| Formula | Symmetry | Case | Theory | Remark | Result |
|---|---|---|---|---|---|
| dimagnesium silicide | No. 225 | Mg-site W, site fraction 1/32 | PBEsol | doubtful | cell spin magnetic moment 0.224 μB; highest spin moment of any atom 0.075 μB |
| Ba2HgO2Br2 | C2/m | Te substituting for Br, 1 in 8 | PBEsol | - | cell spin magnetic moment 1 μB; highest spin moment of any atom 0.511 μB |
| scheelite-type zirconium(IV) silicate | - | Zr-site Ru, site fraction 1/4 | r²SCAN+rVV10 | - | cell spin magnetic moment 2 μB; highest spin moment of any atom 1.347 μB |
| MgPbBr4 | No. 10 | Pb-site Sb, site fraction 1/4 | MS0 | - | cell spin magnetic moment 0.997 μB; highest spin moment of any atom 0.273 μB |
| Ga3Al5P5As3 | No. 8 | neutral P-site vacancy (site 1 of 5), simulation box of 32 atoms | PBEsol | doubtful | cell spin magnetic moment 0.087 μB; highest spin moment of any atom 0.013 μB |
| ordered ZnS0.125Se0.875 | No. 1 | Zn-site Fe (site 3 of 6), site fraction 1/24 | AK13 | - | cell spin magnetic moment 4.003 μB; highest spin moment of any atom 3.490 μB |
| wolframite indium orthotantalate | - | Ta-site La, site fraction 1/4 | PBEsol | - | cell spin magnetic moment 2 μB; highest spin moment of any atom 0.307 μB |
| ordered Sn0.25Ge0.75O2 | No. 5 | Ge-site Ga (site 2 of 2), site fraction 1/6 | PBEsol | - | cell spin magnetic moment 1 μB; highest spin moment of any atom 0.171 μB |
| MgZrIrCo | No. 216 | Co-site Ni, site fraction 1/8 | LDA | doubtful | cell spin magnetic moment 0.000 μB |
| ZnTe | F-43m | Ti substituting for Zn, 1 in 16 | r2SCAN | - | cell spin magnetic moment 2 μB; highest spin moment of any atom 1.630 μB |
| ordered Cd0.5Hg0.5S | No. 156 | S-site Bi (next to 4 Cd), site fraction 1/16 | PBEsol | doubtful: the moment doesn't fit the electron count, so bands are partly filled on this k-mesh | cell spin magnetic moment 0.667 μB; highest spin moment of any atom 0.186 μB |
| hexagonal InGaO3 | P63/mmc | Fe substituting for In, 1 in 6 | vdW-DF2 | - | cell spin magnetic moment 1.001 μB; highest spin moment of any atom 1.038 μB |
| PdBi2MnO6 | No. 146 | Mn-site Fe, site fraction 1/4 | WC | not the ground state; doubtful: the moment doesn't fit the electron count, so bands are partly filled on this k-mesh | cell spin magnetic moment 10.33 μB; highest spin moment of any atom 3.214 μB |
| Li2In2SiS6 | No. 9 | neutral In-site vacancy (site 2 of 2), simulation box of 44 atoms | r2SCAN | - | cell spin magnetic moment 1 μB; highest spin moment of any atom 0.409 μB |
| KScTi2O6 | No. 15 | Sc-site Cd, site fraction 1/4 | r2SCAN | - | cell spin magnetic moment 1 μB; highest spin moment of any atom 0.191 μB |
| SrBiO2Cl | P21/m | neutral Cl interstitial, 30-atom cell | PBEsol | doubtful: the moment doesn't fit the electron count, so bands are partly filled on this k-mesh | cell spin magnetic moment 0.769 μB; highest spin moment of any atom 0.068 μB |
| Mg2Cd2S3Se | P3m1 | In substituting for Cd (next to 1 S and 3 Se), 1 in 8 | r²SCAN+D3(BJ) | doubtful: the moment doesn't fit the electron count, so bands are partly filled on this k-mesh | cell spin magnetic moment 0.778 μB; highest spin moment of any atom 0.192 μB |
| MgHgZnS3 | P3m1 | neutral Zn vacancy (site 2 of 2), 48-atom cell | MS-PBEl | doubtful: the moment doesn't fit the electron count, so bands are partly filled on this k-mesh | cell spin magnetic moment 1.557 μB; highest spin moment of any atom 0.224 μB |
| 3R beta-CuCNS | - | Cu-site vanadium, dopant: V, 12.5% | PBEsol | - | cell spin magnetic moment 4 μB; highest spin moment of any atom 2.146 μB |
| GaAl5N4P2 | No. 156 | neutral N-site vacancy (site 1 of 4), simulation box of 36 atoms | r2SCAN | doubtful | cell spin magnetic moment 0.391 μB; highest spin moment of any atom 0.018 μB |
| Pb2CdTe3 | P-3m1 | neutral Te vacancy (next to 3 Cd and 3 Pb), 24-atom cell | r2SCAN | - | cell spin magnetic moment 0.060 μB; highest spin moment of any atom 0.007 μB |
| AgAlSnSe4 | I-4 | I substituting for Se, 1 in 20 | LDA | - | cell spin magnetic moment 0.926 μB; highest spin moment of any atom 0.259 μB |
| K2LaO6I | No. 225 | neutral I-site vacancy, simulation box of 40 atoms | PBEsol | doubtful: the moment doesn't fit the electron count, so bands are partly filled on this k-mesh | cell spin magnetic moment 0.842 μB; highest spin moment of any atom 0.058 μB |
| CaRuO4 | No. 80 | neutral Ca-site vacancy, simulation box of 24 atoms | r2SCAN | - | cell spin magnetic moment 0.004 μB; highest spin moment of any atom 0.751 μB |
| fergusonite YNbO4 | C2/c | Mo substituting for Y, 1 in 4 | r2SCAN | - | cell spin magnetic moment 3 μB |
| Na2FeBr4 | Cmmm | Cl substituting for Br (5-fold site), 6.25% Cl | r2SCAN | - | cell spin magnetic moment 16 μB; highest spin moment of any atom 3.631 μB |
| CuN3C3H4Cl | No. 2 | neutral C interstitial, simulation box of 24 atoms | LDA | - | cell spin magnetic moment 2 μB |
| La2W2O9 | P-1 | P substituting for O (site 7 of 9), 1 in 18 | r²SCAN+D3(BJ)-ATM | - | cell spin magnetic moment 1 μB; highest spin moment of any atom 0.444 μB |
| cadmium monoxide | No. 160 | Cd-site Cu (site 2 of 3), site fraction 1/21 | LDA | doubtful | cell spin magnetic moment 0.000 μB; highest spin moment of any atom 0.000 μB |
| pseudowollastonite-type strontium metasilicate | - | O-site Br (site 4 of 5), site fraction 1/18 | r2SCAN | - | cell spin magnetic moment 1 μB; highest spin moment of any atom 0.124 μB |
| LaAgCdP2 | No. 156 | neutral P-site vacancy (next to 3 Ag, 1 Cd and 3 La), simulation box of 45 atoms | r²SCAN+D3(BJ)-ATM | doubtful | cell spin magnetic moment 0.250 μB; highest spin moment of any atom 0.027 μB |
| ordered Ga0.25Al0.75As | No. 156 | neutral Ga-on-As antisite defect (site 7 of 8), simulation box of 64 atoms | LDA | doubtful | cell spin magnetic moment 0.154 μB; highest spin moment of any atom 0.054 μB |